First-principles data

According to RPBE, MeSH adsorbed on bare β-Mo2N(001) (coverage 0.69 per nm², intact) (remark: the same calculation in r2SCAN+rVV10 missed its lab check; the surface is metastable, as it has a lower form; at best metastable, as a reacted form is lower in r2SCAN+rVV10) has an adsorption energy (negative if bound) of -0.54 eV. According to HSE06 (partly with r2SCAN force constants) + T-matrix and Boltzmann transport, substitutional Hf on the B site (Hf_B) in zinc-blende boron monophosphide (defect charge +1, Hf in a relaxed off-site position, scattering by free carriers excluded, 1e20 defects per cm³) (remark: the same calculation in r2SCAN missed its lab check on dopants that give free carriers; from a small supercell, whose images affect the defect strongly) has a κ_lat(200 K) of 140 W/(m K), a κ_lat(400 K) of 86.6 W/(m K) and a κ_lat(600 K) of 68.6 W/(m K). At the RPBE level, interstitial O in Al3Ta (I4/mmm) (D022 structure) (remark: not checked against measurements) shows a formation energy relative to the most stable O site in the extreme Al-rich limit, where a native defect has zero formation energy of 1.88 eV, a formation energy relative to the most stable O site in the extreme Ta-rich limit, where a native defect has zero formation energy of 0.00 eV and a formation energy above that of the most favorable O site, for chemical potentials at the middle of their allowed range of 0.88 eV. At the r2SCAN+rVV10 level, single Cu atom on suspended h-BN monolayer with a tetravacancy centred on one N whose 6 edge atoms are substituted by O (remark: this method missed its lab check) shows a depth of the deepest binding site below the free-atom energy (positive if bound) of 0.52 eV, a transition-state energy for penetration relative to the free atom of 0.03 eV, a formation energy at the most stable site, referenced to bulk Cu of 3.62 eV, an energy change on moving one Cu atom from the bulk to the transition state for crossing the sheet of 4.17 eV, a ΔE_min (ref. adatom on pristine sheet) of 0.06 eV and an energy relative to an adatom on the pristine sheet at the transition state for passing through of 0.61 eV. According to RPBE//rev-vdW-DF2, the dissociation of adsorbed NH₃ into adsorbed NH₂ and H on O-precovered Mo(110) (8.0 O atoms per nm²) (supercell area of 1.12 nm²) (remark: not checked against measurements) has a ΔE_rxn (species adsorbed separately) of -0.08 eV. At the HSE level, V_O with added F near the a-Al₂O₃/a-InGaZn₄O₇ interface (0.7 Å into the a-Al₂O₃ from interface 1) (remark: one site in one model; includes a wider rearrangement of the stack; a lower structure may be missing; not checked against measurements) shows a reaction energy of passivation with F₂ as the atomic reservoir, EF at midgap of amorphous InGaZn₄O₇ (negative if exothermic) of -3.26 eV and a ΔE_pass for HF → passivated defect + 1/2 H₂, EF at midgap of a-InGaZn₄O₇ (negative = exothermic) of -0.35 eV. At the r2SCAN ΔSCF on r2SCAN+rVV10 geometries level, a C atom (bonded to 3 H and S) of intact adsorbed MeSH on a-Al₂O₃ functionalized with OH at 7.2 groups/nm² (surface coverage 0.90 nm⁻²) (remark: its lab check passed, but had no case like this; one small patch, and a learned potential made the glass; the surface is metastable, as it has a lower form) shows a binding energy Eb of the carbon 1s level with respect to the vacuum level of the surface without adsorbates (calibrated to one measured line) of 291.09 eV. At the PBEsol (partly with r2SCAN force constants) + T-matrix and Boltzmann transport level, substitutional As on the O site (As_O) in zincite (zinc monoxide) (neutral charge state, 1 unpaired electron, defect concentration 1 × 10²⁰ cm⁻³, T = 300 K, RTA) (remark: the same calculation in r2SCAN missed its lab check; leaves out scattering by the defect's spin or reorientation; sensitive to a small gap between the defect's levels) shows a phonon frequency at 50% cumulative lattice thermal conductivity of 2.6 THz and a Λph at 50% cumulative κph of 45 nm. According to r²SCAN, wurtzite ZnO with Mg on 50% of the cation sites, with the dopants filling adjacent basal planes in turn (stress-free, Zn24Mg24O48 cell, uniform polarization reversal through the layered hexagonal structure) has a spontaneous polarization Ps (half the switched charge along c) of 79.8 μC/cm². According to PBEsol + a Boltzmann size-effect model, Au₃Cd (Pm3̄m, no. 221) (Fuchs–Sondheimer p = 0, no grain-boundary scattering, averaged over orientations) (remark: not checked against measurements; its bulk resistivity comes from a calculation that missed its lab check) has an electrical resistivity at T = 295 K for a square cross-section interconnect line with 5 nm width of 23.0 μΩ cm, an electrical resistivity at T = 295 K for a square cross-section interconnect line with 10 nm width of 14.3 μΩ cm, an electrical resistivity at T = 295 K for a square cross-section interconnect line with 20 nm width of 9.83 μΩ cm and an electrical resistivity at T = 295 K for a square cross-section interconnect line with 50 nm width of 7.19 μΩ cm. At the LAK on r2SCAN geometries level, an O vacancy (charge +1; the missing O was bonded to 2 Ga and 1 Zn; nearest metals Zn at 1.9 Å, Ga at 1.9 Å, Ga at 2.5 Å, Ga at 3.1 Å and Ga at 3.2 Å) in amorphous ternary oxide containing gallium and zinc in a mole ratio of 2 to 1 (remark: not checked against measurements; a learned potential made the glass; this form is never the stable one in HSE06) shows an rms width of the whole ESR spectrum from In, Ga and H hyperfine coupling of 72.3 mT, a standard deviation σ of the entire In, Ga and H hyperfine pattern in ESR after removing the nucleus with the largest contribution of 3.2 mT and a spin-density participation ratio normalised to a cell of about 170 atoms of 0.041. At the HSE06 on r2SCAN geometries level, an In atom (bonded to 5 O; 3.14 Å from the defect) at interstitial H (charge -1; as H on metal; nearest metals In at 1.8 Å, In at 2.0 Å, Ga at 2.8 Å, In at 3.1 Å and Zn at 3.2 Å) in amorphous In-Ga-Zn oxide (In:Ga:Zn = 2:2:1) (remark: such values missed their lab check, which had only other elements; a learned potential made the glass; usually not the lowest form at this charge) shows a nuclear quadrupole interaction constant C_Q(¹¹⁵In) of 334 MHz. According to CCSD(T)//ωB97X-D3(BJ), the gas-phase formation of ZnClI and AlClI₂ from ZnCl₂ and AlI₃ via ligand exchange (remark: not checked against measurements) has a ΔrH(298 K) of -31.0 kJ mol⁻¹. According to HISS, substitutional Cr on the Ga site (Cr_Ga) in wurtzite gallium mononitride (P6₃mc, no. 186) (total magnetization (μB): 2 for q = +1, 3 for q = 0) (remark: from an extrapolated curve; such barriers missed their lab check, and real ones can be far lower) has a classical electron trapping barrier from configuration-coordinate potential energy curves, defect charge +1 before capture of 0.39 eV. At the GGA-PBEsol level, the band of the bend of CH bonded to two C and Hf (mixed with the C-C stretch of CH bonded to two C and Hf; the 2nd highest in wavenumber of 5 such; 2 modes per cell) at the reacting site before the step O-H* + O-Hf(C5H5)(NMe2)2* → (O)2Hf(C5H5)(NMe2)* + HNMe2 (earlier: HfCp(NMe2)3 binds at O-H and loses NMe2 as HNMe2) on SiO₂ (amorphous, surface OH: 4.1 nm⁻²) (1.5 nm² surface cell) (remark: not checked against measurements; one small patch, and a learned potential made the glass) shows a surface-normal component of the infrared intensity per cell of 0.9 km/mol. According to r²SCAN, the Os vacancy on the Al-terminated (111) surface of CsCl-type OsAl (ideal surface with the energetically preferred termination) (remark: not checked against measurements; may depend on the cell's size; uses lower magnetic states in which it wasn't relaxed; this ideal face wouldn't be stable in equilibrium) has a ν* (Vineyard) of 0.91 THz and an abs(ν_imag) at the saddle point of 1.7 THz.